Simulation summary

r2SCAN+rVV10 run on Sc3BrCl7 in Cm, No. 8 finished: Sc 3d partial density of states at the Fermi level per eV per Sc atom = 1.35, Br 4p partial density of states at the Fermi level per eV per Br atom = 0.065, Cl 3p partial density of states at the Fermi level per eV per Cl atom = 0.044
DFT (r2SCAN) run on MgInSn2 in Cmcm, No. 63 finished: In 5s partial density of states at the Fermi level per eV per In atom = 0.13, In 5p partial density of states at the Fermi level per eV per In atom = 0.37, Sn 5s partial density of states at the Fermi level per eV per Sn atom = 0.082, Sn 5p partial density of states at the Fermi level per eV per Sn atom = 0.44
r2SCAN+U run on Ba3Sr5Cu4Co4O24 in Cm, No. 8 finished: Ba 5d partial density of states at the Fermi level per eV per Ba atom = 0.024, Sr 4d partial density of states at the Fermi level per eV per Sr atom = 0.026, Cu 3d partial density of states at the Fermi level per eV per Cu atom = 0.32, Co 3d partial density of states at the Fermi level per eV per Co atom = 0.18, O 2p partial density of states at the Fermi level per eV per O atom = 0.56
DFT (r2SCAN) run on SrSn3 in P4mm, No. 99 finished: Sr 4d partial density of states at the Fermi level per eV per Sr atom = 0.20, Sn 5s partial density of states at the Fermi level per eV per Sn atom = 0.020, Sn 5p partial density of states at the Fermi level per eV per Sn atom = 0.24